Simulation summary

## Ti2PtPd (space group Cmmm), neutral Ti vacancy, 32-atom cell
r²SCAN results
DOS near E$_{F}$ (about ±0.4 eV): 1.047 states/eV per atom

## ordered Ga$_{0.8}$Al$_{0.2}$As$_{0.2}$Sb$_{0.8}$ (space group Cm, no. 8), neutral Va$_{\mathrm{Ga}}$ defect (site 2 of 4), periodic cell with 30 atoms
HSE results
calculated largest energy gap near the Fermi level: 0.660 eV
calculated energy gap between occupied and unoccupied states: 0.000 eV

## LaBrI2 (space group P21/m)
GGA-PBEsol results
remark: without LO-TO splitting
highest-frequency Γ mode without LO–TO splitting: 138 cm^-1

## Fe$_{4}$Hf$_{3}$Ta(110) slab (space group P4/mmm, no. 123), 10.9 Å thick layer
r²SCAN results
specific surface energy: 2.27 J m⁻²